Calculations on a bilayer of GaSe-type GaInS2 (S-Ga-In-S from the bottom) on ZrS2 midway between AbC AbbA and AbC BccB stacking (stacking written from the bottom layer up, anion sites capitalized, lattice mismatch fully accommodated by strain) with optB86b-vdW (remark: not checked against measurements) yield an energy relative to AbC AbbA stacking of 23.54 meV per unit cell, a vertical distance between the nearest atomic planes of adjacent layers of 3.126 Å and a change in electrostatic potential from the bottom vacuum to the top vacuum of -338.8 mV.